First-principles data

With PET-OMAD-S (machine-learned potential), we obtain for Ca5Cd4Al (space group P4/mmm) an elastic stiffness coefficient c44 of 32.75 GPa, a ν (Hill average) of 0.270, a polycrystalline longitudinal elastic wave velocity vl of 3.853 km/s, a transverse acoustic velocity vT in polycrystalline form of 2.164 km/s and a ΘD (elastic) of 240.9 K.

Calculations on Al1 Ga2 Mn5 (space group I4/mmm) with r²SCAN (remark: not the ground state; doubtful: it relaxed to a cell whose proportions differ from the given one's by over 8%) yield a N(E) within ~0.2 eV of EF of 0.632 states/eV per atom, a spin polarisation near the Fermi level of -52.42 %, a largest single-site spin moment (m_max) of 3.433 μB and an orbital contribution to the magnetic moment of the most magnetic element of 0.009 μB.

Calculations on Zr2PtNi3In2 (space group P-4m2) with GGA-PBEsol yield a N(E) within ~0.2 eV of EF of 0.731 states/eV per atom.

Calculations on Au1 Ir3 Y4 (space group P4/mmm) with LDA (remark: doubtful: it includes the strain energy of another functional's geometry) yield a formation energy per atom of -0.8 eV atom⁻¹.

Calculations on Cr4 N3 (space group I4/mmm) with PBEsol+SOC (remark: doubtful) yield a N(E) within ~0.2 eV of EF of 0.856 states/eV per atom, a largest single-site spin moment (m_max) of 2.325 μB and a largest absolute orbital contribution to an atom's magnetic moment of 0.036 μB.

With vdW-DF2, we obtain for P4 Pd1 Sn3 (space group Fmm2) a calculated VBM–CBM gap of 0.0 eV.

With HSE06+BSE, we obtain for F6 Li1 Ti1 Tl1 (space group P312) (biaxially strained by -1.5% in the (0001) plane) a binding energy E_bind of the lowest momentum-direct exciton of 2.188 eV, an energy of the first bright exciton of 3.688 eV and a refractive index at 589 nm including excitonic effects of 1.784.

With r²SCAN, we obtain for As1 Ca3 Hg2 P3 (space group Cm) an atomic volume of 23 A^3/atom.

With TASK, we obtain for CaAgTeF (space group P4/nmm) a conduction-band effective mass of 0.37 m₀.

Calculations on Ca1 Pb2 Te3 (space group Immm) (-0.5% [010] uniaxial strain) with r²SCAN yield a mh* (harmonic average over directions) of 0.183 m₀, a ΔE vs. the undeformed cell of 0.302 meV per atom and a σ_uniaxial (tensile > 0) of -0.542 GPa.

With r2SCAN+SOC, we obtain for Ag6CdIn (space group P4/mmm) a N(E) within ~0.2 eV of EF of 0.284 states/eV per atom.

Calculations on Ge2 Mo1 Nb2 Si4 (space group C2) (at a pressure of 6 GPa) with N12 yield an atomic volume of 14 A^3/atom.